When Mn2Fe4SiGe (P4/mmm) is calculated with SevenNet-0 (machine-learned potential), the bulk modulus is 212 GPa. When CrPb4S2Te3 (I4mm) is calculated with DFT-r2SCAN (remark: doubtful: it includes the strain energy of another functional's geometry), the formation energy is -0.45 eV/atom. We ran RPA@r2SCAN on CsSbTe2 (R3m) (remark: doubtful: it includes the strain energy of another functional's geometry) and found that its formation energy is -0.58 eV/atom. We ran DFT-PBEsol on CsMnCl3 (cesium manganese trichloride) (Pm-3m) and found that its lattice constant a is 5.007 Å, its density is 3.892 g/cm³, its mean distance to the nearest neighbour is 2.711 Å, its shortest distance from Cl to its first shell of neighbours is 2.503 Å and its longest distance from Cl to its first shell of neighbours is 2.503 Å. In the lab, CsMnCl3 (Pm-3m) shows a = 5.111 Å (CsMnCl3 III (cubic perovskite), high-pressure form). In the lab, CsMnCl3 (CsMnCl3 I (rhombohedral, 9-layer), R-3m) shows a density of 3.48 g/cm³ (immersion). When AuBiF6 (Fm-3m) is calculated with DFT-r2SCAN, the density of states within about 0.2 eV of the Fermi level is 0.454 states/eV per atom. We ran DFT-r2SCAN on Hf3Ta3Si4 (Amm2) (-2% [100] uniaxial strain) and found that its density of states within about 0.2 eV of the Fermi level is 0.279 states/eV per atom, its energy relative to the unstrained cell is 4.298 meV/atom and its uniaxial stress, positive in tension is -3.938 GPa. When KSrHgSb (P-43m) is calculated with DFT-PBEsol, the elastic constant C44 is 18.59 GPa, the Poisson's ratio (Hill average) is 0.210, the longitudinal speed of sound in a polycrystal is 2.877 km/s, the transverse speed of sound in a polycrystal is 1.744 km/s and the elastic Debye temperature is 179.8 K. When CoAl2 (I4/mmm) is calculated with DFT-HSE06, the volume is 12.4 Å³/atom. When MoPdTe4 (P21/c) is calculated with DFT-PBEsol, the computed band gap is 0.00 eV. We ran PBEsol+DMFT on Co7Sn3 (C2/m) and found that its largest lasting moment of a d shell in the paramagnet is 0.919 μB, its largest instantaneous moment of a d shell is 1.586 μB and its mass enhancement of the quasiparticles is 2.274. We ran DFT-PBEsol on Ba2HfSTe2Se (Immm) (biaxial ε∥ = +0.8%, (010) plane) and found that its energy relative to the unstrained cell is 1.147 meV/atom and its mean in-plane stress, positive in tension is 0.844 GPa. We ran DFT (LDA) on HfPtVS6 (P312) and found that its net magnetic moment is 0.11 μB/atom.